At the r2SCAN (VASP, on a learned potential's structure, cutoff ev: 450, mesh ang: 32) level, a Σ13(320) copper grain boundary shows a grain boundary formation energy of 0.841 J/m2.
According to r2SCAN (our DFT code, on a learned potential's structure, mesh ang: 45), the (10-12) grain boundary of ruthenium has a grain boundary formation energy of 1.003 J/m2.